DFT results

* NaGe2N3 (Cm): r2SCAN ρ 4.77 g cm⁻³, decomposition energy ΔEd (compound minus competing phases) 19 meV atom⁻¹, atomisation energy per atom 4.19 eV/atom
* TlAlSe2 (C2/m): HSE06+D3 volume 28 Å^3/atom
* BMe2(SC(C)(C)C), 150 °C: PBE-D3 reaction energy on the oxide surface -0.51 eV, log10 of the selectivity ratio in favor of oxide -0.08, log₁₀ of the exposure P·t required to coat the hole, in Pa·s 4.91, log10 of the fractional coverage of the slower surface -0.04
* Y2RuAl (Fm-3m): r2SCAN net magnetization 0.0 μB per atom